Computed values

gaseous PMe2(tBu), name: (tert-butyl)dimethylphosphine
functional: ωB97M-V//ωB97X-D3(BJ)
vertical ionization energy: 8.21 eV

gaseous Cr(CO)4(NMe3), name: tetracarbonyl(trimethylamine)chromium
functional: ωB97M-V//ωB97X-D3(BJ)
remark: not checked against measurements; the double hybrid and the other functionals disagree
vertical ionization energy: 6.99 eV

gaseous Nb(NH2)5, name: pentaamidoniobium
functional: CCSD(T)//ωB97X-D3(BJ)
remark: not checked against measurements; spin-contaminated
vertical ionization energy: 8.46 eV

gaseous CoClBr2, name: dibromochlorocobalt
functional: r2SCAN-D4//ωB97X-D3(BJ)
remark: not checked against measurements; this method's vertical and adiabatic electronic energies are in an impossible order, so at least one is poor
vertical ionization energy: 10.34 eV
adiabatic ionization energy (the cation is rearranged): 10.52 eV